Calculated properties

r²SCAN run on TaW3 in #71 finished: magnetization M = 0.00 μ_B/atom
r²SCAN run on CaPdGe2 in #63, (111) facet finished: work function Φ = 3.81 eV
evGW0 from r2SCAN run on CdZnTe2 in I-42d finished: Eg^dir (evGW₀) = 2.13 eV
Boltzmann equation in the hybrid HSE06 run on SrYScTe4 in #10 finished: HSE06 BTE fraction of phonon thermal conductivity arising from intermode tunneling at 300 K = 4.04 %, κL anisotropy (max/min) at 300 K from the HSE06 phonon BTE = 1.98, smallest eigenvalue of κ_lat (HSE06, phonon BTE, T = 300 K) = 1.62 W/m-K, average phonon linewidth-to-frequency ratio at 300 K from the Boltzmann transport equation with HSE06 = 1.79 %, average lattice thermal conductivity at 300 K from the Boltzmann transport equation (HSE06) = 2.63 W/m-K, HSE06 mean lattice thermal conductivity κ_lat at 300 K including boundary scattering in 20 nm grains = 1.36 W/m-K
HSE run on GeSi7 in #215 finished: calculated minimum direct band gap = 0.96 eV, calculated E_gap with SO coupling = 0.93 eV, theoretical density = 2.73 g cm⁻³, formation energy with respect to competing phases = 6 meV atom⁻¹
r2SCAN+rVV10 run on CdZn2Te3 in #9 finished: theoretical density = 5.74 g cm⁻³, formation energy with respect to competing phases = 5 meV atom⁻¹, crystal binding energy relative to isolated atoms = 2.54 eV per atom
an optimally tuned hybrid with spin-orbit coupling run on chalcopyrite CuBSe2 finished: calculated band gap = 2.51 eV
Meep, on r2SCAN run on Nd2Rh2Pd4B in P4/mmm finished: extinction ratio of the wire-grid polariser at a wavelength of 365 nm = 31.7 dB, WGP transmission T (λ = 365 nm) = 66 %
r2SCAN, for the best-conducting or the mean polarisation run on Ti5In2Sb in I4/mmm (remark: above a zero of ε1 at 1.07 eV that is too damped to count) finished: lowest plasmon energy (best-conducting or mean polarization) = 15.38 eV
r²SCAN run on Pt4Au5 in I4/mmm, (110) surface finished: surface energy σ = 1.44 J/m²
r²SCAN run on RbPd4S2 in #65 (remark: the magnetic order is undecided) finished: maximum on-site magnetic moment = 0.05 μB, magnetization = 0.02 T, absolute spin polarisation at the Fermi level = 8 %, lowest energy among non-FM spin configurations, referenced to FM = 0.0 meV per magnetic atom
r²SCAN run on ScAsTe in Pnma finished: magnetization M = 0.00 μ_B/atom